Q: What does r²SCAN give for the neutral point defect V_Sr in Sr11In3Al4 (Fm-3m, no. 225) (site 4a at 0 0 0, Sr-rich)?
A: The formation energy before geometry optimization is 0.37 eV and the change in total magnetic moment is 0.5 μ_B.